First-principles data

## FeO3Pb2 in Immm, no. 71
DFT (PBE) results
heat of formation: -0.96 eV atom⁻¹

## Si4Ti2W3 in C2/m, no. 12, using the W3Zr2Si4 cell parameters
TPSS results
N(E) within ~0.2 eV of EF: 0.584 states/eV per atom

## GeO6SiZr in P2, no. 3
HSE06 hybrid DFT results
computed direct band gap: 6.431 eV

## Fe2Ni3Pt3 in Cmmm, no. 65
r2SCAN meta-GGA results
net magnetization: 1.31 μB per atom